Q: What does r2SCAN give for Zn₃₆SiSe₃₅ (P31m, trigonal)?
A: The maximum magnetic moment on an individual atom is 0.34 Bohr magnetons, the magnetic polarization J is 0.00 T and the magnetic energy difference ΔE = E_other − EFM (lowest-energy other order) is -3 meV per magnetic atom.

Task: estimate the r2SCAN result for TiFe40Zn7 (P-42m).
Answer: maximum magnetic moment on an individual atom 2.84 Bohr magnetons, magnetic polarization J 2.06 T and Fermi-level spin polarization magnitude 41 %

Q: What does r2SCAN give for MnRuOsSn (F-43m)?
A: The maximum magnetic moment on an individual atom is 3.54 Bohr magnetons, the magnetic polarization J is 0.00 T, the Fermi-level spin polarization magnitude is 0.00 % and the magnetic energy difference ΔE = E_other − EFM (lowest-energy other order) is -87 meV per magnetic atom.

Q: What does r2SCAN give for ThWCoSi₂ (Cccm, orthorhombic) (remark: the magnetic order is undecided)?
A: The maximum magnetic moment on an individual atom is 0.99 Bohr magnetons, the magnetic polarization J is 0.12 T, the Fermi-level spin polarization magnitude is 24 % and the magnetic energy difference ΔE = E_other − EFM (lowest-energy other order) is 3 meV per magnetic atom.

Q: What does r2SCAN+rVV10 give for CaAg8Cd2MnGe4Te8Se8 (C2) (remark: the magnetic order is undecided)?
A: The maximum magnetic moment on an individual atom is 4.35 Bohr magnetons, the magnetic polarization J is 0.06 T and the magnetic energy difference ΔE = E_other − EFM (lowest-energy other order) is -7 meV per magnetic atom.

Q: What does r2SCAN+U give for Fe₂WO₆ (Pbcn, orthorhombic)?
A: The maximum magnetic moment on an individual atom is 3.96 Bohr magnetons, the magnetic polarization J is 0.00 T and the magnetic energy difference ΔE = E_other − EFM (lowest-energy other order) is -97 meV per magnetic atom.

Task: estimate the r2SCAN+U result for ZnMo₂O₄ (P2, monoclinic).
Answer: maximum magnetic moment on an individual atom 1.72 Bohr magnetons, magnetic polarization J 0.00 T and magnetic energy difference ΔE = E_other − EFM (lowest-energy other order) -219 meV per magnetic atom

Q: What does r2SCAN+rVV10 give for CrV₅F₂₄ (P1̄, triclinic) (remark: the magnetic order is undecided)?
A: The maximum magnetic moment on an individual atom is 1.62 Bohr magnetons.